Calculated properties

## gas-phase dissociative electron attachment e⁻ + IrCp(CO)(OH2) → IrCp(CO)⁻ + H2O
PBE0-D3(BJ)//ωB97X-D3(BJ) results
remark: not checked against measurements
thermodynamic threshold (T = 0 K): -0.76 eV

## dissociative attachment process e + PCl2(NCO) → Cl + PCl(NCO)⁻ in the gas phase
PBE0-D3(BJ)//ωB97X-D3(BJ) results
remark: not checked against measurements
thermodynamic threshold (T = 0 K): 1.67 eV

## dissociative electron ionisation of an isolated TaH2Cl3 molecule into TaHCl3⁺, atomic hydrogen and 2 outgoing electrons
ωB97M-V//ωB97X-D3(BJ) results
remark: not checked against measurements
thermodynamic threshold (T = 0 K): 9.92 eV

## gas-phase ion-pair formation e⁻ + AlMe2(SiMe3) → AlMe(SiMe3)⁺ + CH3⁻ + e⁻
PBE0-D3(BJ)//ωB97X-D3(BJ) results
remark: not checked against measurements
thermodynamic threshold (T = 0 K): 9.04 eV

## gas-phase dissociative ionization e⁻ + Ti(MeCp)Br3 → TiBr3⁺ + MeCp + 2 e⁻
r2SCAN-D4//ωB97X-D3(BJ) results
remark: not checked against measurements
thermodynamic threshold (T = 0 K): 11.60 eV

## gas-phase reaction e + WClBr → WBr + Cl⁺ + 2e
B2GP-PLYP-D3(BJ)//ωB97X-D3(BJ) results
remark: not checked against measurements; a ground state's spin is unsure
thermodynamic threshold (T = 0 K): 17.47 eV

## gas-phase ion-pair formation e⁻ + Ga(Me-amd) → Ga⁺ + Me-amd⁻ + e⁻, Me-amd: N,N'-dimethylacetamidinato
ωB97M-V//ωB97X-D3(BJ) results
remark: not checked against measurements
thermodynamic threshold (T = 0 K): 7.84 eV

## dissociative attachment process e + LuOF → F + LuO⁻ in the gas phase
r2SCAN-D4//ωB97X-D3(BJ) results
remark: not checked against measurements
thermodynamic threshold (T = 0 K): 4.38 eV